Calculated properties

Task: estimate the r2SCAN+D3(BJ) result for HfSe₆TiZr (P312, no. 149).
Answer: heat of formation -1.47 eV atom⁻¹